Calculated properties

With PBEsol, we obtain for TiMoMgC (P6<sub>3</sub>mc, #186) a volume of 14.5 Å³/atom.